| compound | symmetry | method | volume [Å³/atom] |
|---|---|---|---|
| Ba2CdRuO6 | No. 12 | DFT-r2SCAN | 14 |